Calculations on Ba2Nb2O7 [Cmc21] with r²SCAN yield a bulk modulus (K) of 55.1 GPa.

Calculations on 121Sb Mössbauer spectroscopy of monoclinic SbPS4 [P2_1/m] with r2SCAN+rVV10 yield a Sb Mössbauer isomer shift with respect to InSb of -6.13 mm/s, a signed quadrupole coupling constant (QCC) of Sb of 7.68 mm/s, a principal EFG component Vzz at the Sb site of -17.5 ×10²¹ V/m² and a Sb-site field-gradient asymmetry parameter of 0.25.